{"compound": "hexagonal ZnBe₃Te₄", "space_group": "P6₃mc, No. 186", "method": "r2SCAN meta-GGA", "shear modulus [GPa]": 37, "Young's modulus [GPa]": 90}
{"compound": "hexagonal BaSrAs₂", "space_group": "P-62m, No. 189", "method": "r2SCAN meta-GGA", "magnetic moment [μB/atom]": 0.0}
{"compound": "anti-Ruddlesden-Popper Sr₄P₂O", "space_group": "I4/mmm, No. 139", "system": "(101) surface plane", "method": "r2SCAN meta-GGA", "surface energy [J/m2]": 0.6}
{"compound": "trigonal SiAsH", "space_group": "P3m1, No. 156", "system": "neutral silicon vacancy, silicon chemical potential at its upper limit", "method": "r2SCAN meta-GGA", "formation energy [eV]": 2.2}
{"compound": "monoclinic Ba₄Sr₃Y₅Al₃SiO₁₈N₂", "space_group": "Pm, No. 6", "method": "HSE06 hybrid DFT", "calculated least direct gap [eV]": 3.84, "calculated band gap with spin-orbit coupling [eV]": 3.84}
{"compound": "monoclinic Lu₃TaO₇", "space_group": "P2₁/c, No. 14", "method": "HSE06 hybrid DFT", "calculated least direct gap [eV]": 5.36}
{"compound": "monoclinic BeB₂O₄", "space_group": "Pc, No. 7", "system": "ion: Cu, by: interstitial, directions: 1", "method": "HSE06 (on a learned potential's structures, which DFT didn't relax again where its forces were small, with any size correction from that potential's own relaxations, and in HSE06's lattice)", "migration barrier for interstitial Cu along the easiest path, by HSE06 [eV]": 3.93}
{"compound": "monoclinic Ca₇Ta₁₆TeO₄₈", "space_group": "Cm, No. 8", "system": "(010) surface plane", "method": "r2SCAN meta-GGA", "surface energy [J/m2]": 1.0}
{"compound": "trigonal MgNi₂Ga₂", "space_group": "P-3m1, No. 164", "method": "HSE06 hybrid DFT", "formation energy [eV/atom]": -0.4}
{"compound": "tetragonal Ba₃In₂O₅Cl₂", "space_group": "I4/mmm, No. 139", "method": "r2SCAN meta-GGA", "density [g/cm³]": 5.79, "energy above competing phases [meV/atom]": -4, "cohesive energy [eV/atom]": 4.81}
{"compound": "monoclinic InZrF₇", "space_group": "P2₁/c, No. 14", "method": "r2SCAN meta-GGA", "density [g/cm³]": 4.53, "energy above competing phases [meV/atom]": 13, "cohesive energy [eV/atom]": 5.07}
{"compound": "trigonal Rb₃Sc₂AlF₁₂", "space_group": "P3₁, No. 144", "method": "DD-r2SCANH with spin-orbit coupling", "calculated band gap [eV]": 12.7}
{"compound": "NaSr2Hf4Zn12", "space_group": "R3m", "method": "r2SCAN+rVV10", "volume [Å³/atom]": 20}
{"compound": "monoclinic GaAl₃N₄", "space_group": "Cm, No. 8", "method": "r2SCAN+rVV10", "electron effective mass [m_e]": 0.29}
{"compound": "orthorhombic LiTl₃Ag₂Mg₂Hg₂S₁₀", "space_group": "C222, No. 21", "system": "neutral silver vacancy, silver chemical potential at its upper limit", "method": "r2SCAN meta-GGA", "formation energy [eV]": 1.5}
{"compound": "hexagonal Cs₅AgP₂", "space_group": "P6₃/mmc, No. 194", "system": "neutral silver vacancy", "method": "r2SCAN meta-GGA", "change of the net moment by a vacancy [μB]": 0.93}
{"compound": "monoclinic GdBi₃O₆", "space_group": "C2/c, No. 15", "method": "r2SCAN meta-GGA", "magnetic moment [μB/atom]": 0.0}
{"compound": "Hf15Ti47CuSi", "space_group": "Pm", "method": "r2SCAN meta-GGA", "volume [Å³/atom]": 18}
{"compound": "orthorhombic BaPbS₂", "space_group": "Amm2, No. 38", "method": "r2SCAN+rVV10", "bulk modulus [GPa]": 45}
{"compound": "Bi2MnS4", "space_group": "C2/m", "system": "(31-1) surface", "method": "r2SCAN+rVV10", "surface energy [J/m2]": 0.5}
{"compound": "NiPd2Si3", "space_group": "P21/c", "system": "(100) surface", "method": "the study of adsorption in HSE06+D4 (starting from r2SCAN's structures)", "adsorption energy of CO by HSE06+D4 [eV]": -0.63}
{"compound": "Kurrol's salt (sodium metaphosphate)", "space_group": "P2₁/c, No. 14", "method": "r2SCAN meta-GGA", "formation energy [eV/atom]": -2.4, "lab value": "NaPO3 (phase not stated): formation enthalpy = -288.6 kcal/mol (298 K)"}
{"compound": "rhombohedral Cu₃ZnRuIr₃Te₁₆", "space_group": "R-3, No. 148", "method": "r2SCAN+rVV10", "volume [Å³/atom]": 23}
{"compound": "orthorhombic Y₃GeSi₄", "space_group": "Amm2, No. 38", "method": "HSE06 hybrid DFT", "volume [Å³/atom]": 20}
{"compound": "tetragonal BaNi₂P₄", "space_group": "I4/mmm, No. 139", "system": "(321) surface plane, NSP calculation", "method": "r2SCAN meta-GGA", "work function [eV]": 3.6}
{"compound": "Ca9Y2O12", "space_group": "C2/m", "method": "HSE06 hybrid DFT", "remark": "without LO-TO splitting", "highest zone-center phonon [cm-1]": 565}
{"compound": "Ag3Ga4Se8", "space_group": "P-4", "method": "r2SCAN+rVV10", "magnetic moment [μB/atom]": 0.0}
{"compound": "CoZn3", "space_group": "Pm-3m", "system": "(111) surface, slab: large", "method": "RPBE", "remark": "relaxed again to a volume 8% larger than its try's", "adsorption energy of H by RPBE [eV]": -0.18, "adsorption energy of CH3 by RPBE [eV]": 1.11, "adsorption energy of H less that of CH3 by RPBE [eV]": -1.29}
{"compound": "monoclinic KTa(PO₄)₂", "space_group": "C2/m, No. 12", "method": "r2SCAN meta-GGA", "volume [Å³/atom]": 15}
{"compound": "La2TiRuO6", "space_group": "P21/c", "method": "r2SCAN meta-GGA", "calculated least direct gap [eV]": 1.27}
{"compound": "monoclinic Ti₇WCu₈P₁₂", "space_group": "Pm, No. 6", "method": "r2SCAN meta-GGA", "volume [Å³/atom]": 15}
{"compound": "hexagonal InRe₃N₆", "space_group": "P6₃22, No. 182", "method": "HSE06 hybrid DFT", "calculated least direct gap [eV]": 1.08, "calculated band gap with spin-orbit coupling [eV]": 1.05}